Formula, Symmetry, Case, Theory, Result
Ga2PSb, P3m1, uniaxially strained by -0.5% along [1-100], PET-OMat-S (machine-learned potential), V/N 25.3 Å^3/atom
Sc2S2Te, Immm, +1.5% biaxial strain parallel to (100), r2SCAN, a-axis lattice constant 3.886 Å; length of lattice vector b 5.176 Å; unit cell dimension c 12.83 Å; theoretical density 3.625 g cm⁻³; mean nearest-neighbour distance 2.642 Å; minimum first-shell coordination distance d_min of S 2.572 Å